Calculated properties

| Compound | Space group | System | Method | Remark | Result | experimental value |
|---|---|---|---|---|---|---|
| TiNbWAl | P4mm | - | BEEF-vdW | - | frequency of the lowest Γ-point optical mode (negative values denote imaginary frequencies) 151.6 cm-1 | - |
| K2ZrRuO6 | Fm-3m | - | MACE-MPA-0 (machine-learned potential) | - | frequency of the lowest Γ-point optical mode (negative values denote imaginary frequencies) 136.0 cm-1 | - |
| V2B3 | Cmcm | +1% uniaxial strain along [100] | PET-OMat-S (machine-learned potential) | - | frequency of the lowest Γ-point optical mode (negative values denote imaginary frequencies) 183.7 cm-1 | - |
| selenium monosulfide | P1, No. 1 | +1.5% biaxial strain in the (010) plane | rVV10 | doubtful: it relaxed to a cell whose proportions differ from the given one's by over 8% | frequency of the lowest Γ-point optical mode (negative values denote imaginary frequencies) 70.50 cm-1 | - |
| intermetallic TiIn3 | I4/mmm, No. 139 | - | r2SCAN | - | frequency of the lowest Γ-point optical mode (negative values denote imaginary frequencies) 81.99 cm-1 | - |
| PtZn2 | P-3m1 | - | AM05 | - | frequency of the lowest Γ-point optical mode (negative values denote imaginary frequencies) 81.64 cm-1 | - |
| Zr3Sc2Zn | P4/mmm | - | r2SCAN | - | frequency of the lowest Γ-point optical mode (negative values denote imaginary frequencies) 70.36 cm-1 | - |
| molybdenum tungsten oxide Mo3WO12 | Cm, No. 8 | -1.2% biaxial strain in the (001) plane | PBEsol | - | frequency of the lowest Γ-point optical mode (negative values denote imaginary frequencies) -74.64 cm-1 | - |
| Ba2Hg | I4/mmm | - | PBEsol | - | frequency of the lowest Γ-point optical mode (negative values denote imaginary frequencies) 58.14 cm-1 | - |
| YRuAl2 | Cmcm | - | PBEsol | - | frequency of the lowest Γ-point optical mode (negative values denote imaginary frequencies) 90.65 cm-1 | - |
| elpasolite K2LiAlH6 | - | at 3 GPa | PBEsol | - | frequency of the lowest Γ-point optical mode (negative values denote imaginary frequencies) 172.3 cm-1; relative permittivity εr (electronic contribution, averaged over directions) 3.775; isotropically averaged refractive index n(λ → ∞) 1.943; birefringence Δn (ne − no) 0.000 | - |
| zinc cadmium selenide ZnCd2Se3 | P3m1, No. 156 | -1% uniaxial strain along [0001] | PET-OMAD-S (machine-learned potential) | - | frequency of the lowest Γ-point optical mode (negative values denote imaginary frequencies) 22.66 cm-1 | - |
| Cs4TlI4Cl | I4, No. 79 | +1.6% uniaxial strain along [100] | PBEsol | - | frequency of the lowest Γ-point optical mode (negative values denote imaginary frequencies) 23.32 cm-1 | - |
| MgSc2GeO6 | R3, No. 146 | on the lattice of MgSc2SnO6 | r2SCAN | - | frequency of the lowest Γ-point optical mode (negative values denote imaginary frequencies) 165.4 cm-1; relative permittivity εr (electronic contribution, averaged over directions) 4.031; isotropically averaged refractive index n(λ → ∞) 2.008; birefringence Δn (ne − no) -0.039 | - |
| rutile tin dioxide | P42/mnm, No. 136 | -3% uniaxial strain along [110] | r2SCAN | - | frequency of the lowest Γ-point optical mode (negative values denote imaginary frequencies) 96.60 cm-1; mean κ_lat (T = 300 K) 42.87 W/(m K); κph(300 K) perpendicular to the c axis 37.83 W/(m K); c-axis phonon thermal conductivity κph at T = 300 K 52.95 W/(m K); average κL at 300 K (isotopically pure) 45.10 W/(m K) | unstrained SnO2 (P42/mnm): thermal conductivity = 0.302 W/(cm K) (ceramic, 310.5 K, 98 wt% SnO2, bulk density 6.56 g/cm3); unstrained SnO2 (rutile, P42/mnm): thermal conductivity = 55 W/(m K) (in the basal plane); unstrained SnO2 (tetragonal, P42/mnm): thermal conductivity = 51.4 W/(m K) (single crystal, along c, 298 K, laser flash) |
| calcium indium germanide CaIn2Ge2 | P-3m1, No. 164 | - | PET-OMAD-S (machine-learned potential) | - | frequency of the lowest Γ-point optical mode (negative values denote imaginary frequencies) 74.87 cm-1 | - |
| SrAgI2Br | C2, No. 5 | - | HSE06 | - | frequency of the lowest Γ-point optical mode (negative values denote imaginary frequencies) 19.09 cm-1 | - |
| lithium aluminum disulfide | P-3m1, No. 164 | - | PET-OMAD-S (machine-learned potential) | - | frequency of the lowest Γ-point optical mode (negative values denote imaginary frequencies) 193.7 cm-1 | - |
| Ga2AlPAs2 | P3m1 | - | PBEsol | - | frequency of the lowest Γ-point optical mode (negative values denote imaginary frequencies) 55.13 cm-1 | - |
| yttrium scandium aluminum nitride YSc4AlN6 | Pmmm, No. 47 | - | PBEsol | - | frequency of the lowest Γ-point optical mode (negative values denote imaginary frequencies) -141.9 cm-1 | - |
| yttrium scandium indium nitride YSc2InN4 | I4/mmm, No. 139 | - | r2SCAN | - | frequency of the lowest Γ-point optical mode (negative values denote imaginary frequencies) 143.2 cm-1; mean κ_lat (T = 300 K) 8.242 W/(m K); κph(300 K) perpendicular to the c axis 8.671 W/(m K); c-axis phonon thermal conductivity κph at T = 300 K 7.385 W/(m K); average κL at 300 K (isotopically pure) 8.245 W/(m K) | - |
| intermetallic Ti2CuAl3 | R-3m, No. 166 | - | EAM (force field) | doubtful: it relaxed to a cell whose proportions differ from the given one's by over 8% | frequency of the lowest Γ-point optical mode (negative values denote imaginary frequencies) -40.06 cm-1 | - |
| ZnHgSe2 | Cm | - | SOGGA11 | - | frequency of the lowest Γ-point optical mode (negative values denote imaginary frequencies) 27.24 cm-1 | - |
| intermetallic HfTiZnIn | P4mm, No. 99 | +2.4% biaxial strain in the (001) plane | HSE06 | - | frequency of the lowest Γ-point optical mode (negative values denote imaginary frequencies) 101.3 cm-1 | - |